When the reaction Ru(cyclo[CCHCHCHCH])* → Ru* + cyclo[CCHCHCHCH]* on Ru(0001) is calculated with rev-vdW-DF2, the TS Ru···C distance (bond cleavage) is 2.68 Å, the ν_imag of the transition state (magnitude, slab frozen) is 141 cm^-1, the net Bader charge of the adsorbate at the transition state is -0.51 e and the zero-point vibrational energy correction to the forward reaction barrier is -0.03 eV.
We ran rev-vdW-DF2 on the reaction Ru(chd)(CO)3* → Ru(chd)(CO)2* + CO* on Al-terminated RuAl(100) (chd: 1,3-cyclohexadiene) (remark: DFT didn't follow the whole path) and found that its TS Ru···C distance (bond cleavage) is 2.83 Å, its ν_imag of the transition state (magnitude, slab frozen) is 29 cm^-1, its net Bader charge of the adsorbate at the transition state is -2.78 e and its zero-point vibrational energy correction to the forward reaction barrier is -0.04 eV.
When the reaction RuCl(CO)2* → RuCl(CO)* + CO* on Ru/Si-terminated CsCl-type RuSi(110) is calculated with rev-vdW-DF2, the TS Ru···C distance (bond cleavage) is 2.48 Å, the ν_imag of the transition state (magnitude, slab frozen) is 108 cm^-1, the net Bader charge of the adsorbate at the transition state is -1.12 e and the zero-point vibrational energy correction to the forward reaction barrier is -0.03 eV.